DFT results

## substitutional N on an O site near the amorphous HfO2/amorphous InGaZn4O7 interface, site in the amorphous HfO2 film, 1.7 Å off interface 2, CN = 3 (Hf)
HSE06 results
remark: one site in one model; a metastable level; includes a wider rearrangement of the stack; not converged with the cell's size; this method missed its lab check
E(+5/+4) − EV, with EV of amorphous InGaZn4O7: 2.28 eV
thermodynamic transition level (+5/+4), energy below the conduction band minimum of amorphous InGaZn4O7: 0.19 eV
E(+5/+4) − EV, with EV of amorphous HfO2: 2.25 eV
thermodynamic transition level (+5/+4), energy below the conduction band minimum of amorphous HfO2: 3.30 eV